{"compound": "Ti3SbO2", "space_group": "P-3m1, trigonal", "system": "external pressure of 12 GPa", "method": "DFT-PBEsol", "volume [Å³ per atom]": 11.9}